Computed values

Q: What does TASK give for V_O–N complex near the a-HfO2/a-InGaZn4O7 interface (0.9 Å into the amorphous InGaZn4O7 from interface 2) (remark: one site in one model; shallow levels aren't counted; includes a wider rearrangement of the stack)?
A: The stable charge state at the VBM of amorphous InGaZn4O7 is 4 e and the defect charge state with the Fermi level at the conduction band edge of amorphous InGaZn4O7 is -1 e.

Task: estimate the HISS result for a vacant Zn site with added H near the interface between amorphous Al2O3 and the amorphous InGaZn4O7 beneath it (2.4 Å into the amorphous InGaZn4O7 from interface 1) (remark: one site in one model; shallow levels aren't counted).
Answer: stable charge state at the VBM of amorphous InGaZn4O7 1 e and defect charge state with the Fermi level at the conduction band edge of amorphous InGaZn4O7 -1 e